Simulation summary

## CdMgCa2As2Te [R3m, rhombohedral]
r²SCAN+rVV10 results
net magnetic moment μ: 0.00 Bohr magnetons per atom

## Pb2Ti3O8 [Pbam]
r2SCAN meta-GGA results
mean surface energy of the equilibrium morphology: 0.45 J m⁻²
Wulff area fraction of the main facet family: 39 %
Wulff shape flatness: 1.28
elongation of the crystal's equilibrium form: 1.45
ECS sphericity: 0.89
energy of formation of a 5 nm nanocrystal: -2.597 eV per atom

## Sr2PtO4 [P-62m]
r2SCAN meta-GGA results
bulk modulus K: 128 GPa

## InGa3O6 [P-1], start: r²SCAN, carriers: electrons
G0W0@r²SCAN results
minimum eigenvalue of the G0W0 electron effective mass tensor: 0.25 m0
G0W0 electron effective mass along the heaviest direction: 0.26 m0
assured m*_DOS,e (G₀W₀): 0.25 m0
G0W0 Fermi surface complexity factor for electrons: 1
assured n-type complexity factor calculated with G0W0: 1

## nickel orthotitanate [Fd-3m, cubic]
r²SCAN+U results
net magnetic moment μ: 0.57 Bohr magnetons per atom

## Zn4YCa (0 3 1) [Imm2, orthorhombic]
r2SCAN meta-GGA results
surface energy per unit area: 1.12 J m⁻²

## RaBaO4 [P21/m, monoclinic]
DD-RSH-CAM results
computed fundamental gap at the DD-RSH-CAM level: 6.88 eV

## ZnBa2H6 [P-3m1, trigonal]
HSE06 hybrid DFT results
computed lowest direct bandgap: 2.67 eV
computed energy gap including spin-orbit interaction: 2.50 eV